{"compound": "LaPtAuAl5", "space_group": "Imm2", "method": "r²SCAN", "formation enthalpy [eV/atom]": -0.8}
{"compound": "MgNiP₂O₇", "space_group": "P-1", "method": "r2SCAN+U", "formation enthalpy [eV/atom]": -2.5}
{"compound": "PbAcCu2F8", "space_group": "I-4", "method": "r2SCAN+U", "formation enthalpy [eV/atom]": -2.8}
{"compound": "Pb2PuO5", "space_group": "C2/m", "method": "r2SCAN+U", "formation enthalpy [eV/atom]": -2.0}
{"compound": "LaFe2Al2B", "space_group": "P4/mmm", "method": "r²SCAN", "formation enthalpy [eV/atom]": -0.3}
{"compound": "CaPtCuGe₂", "space_group": "I-4m2", "method": "r²SCAN", "formation enthalpy [eV/atom]": -0.6}
{"compound": "SrGe3", "space_group": "I4/mmm", "method": "r²SCAN", "formation enthalpy [eV/atom]": -0.3}
{"compound": "MnP2S6", "space_group": "C2/c", "method": "r²SCAN", "formation enthalpy [eV/atom]": -0.4}